DFT results

According to DFT-r2SCAN, an N vacancy in a sandwich of monoclinic HfO$_2$(010) between TiN(001) electrodes (4.2 Å deep in the electrode from interface 1, site with 6 Ti nearest neighbours, areal density 9.4×10¹³ cm⁻²) (remark: one site in one model; only its sign was checked against measurements) has an electron Schottky barrier shift (positive if the effective work function rises) of 0.01 eV.